When complex of one oxygen vacancy and 2 fluorine atoms near the m-HfO2(001)/a-SiO2 interface (2.5 Å into the monoclinic HfO2 from interface 1) is calculated with HSE06 (remark: one site in one model; shallow levels aren't counted), the stable charge state (EF at VBM of monoclinic HfO2) is 2 e and the defect charge state favoured when the Fermi level sits at the conduction-band minimum of m-HfO2 is 0.00 e.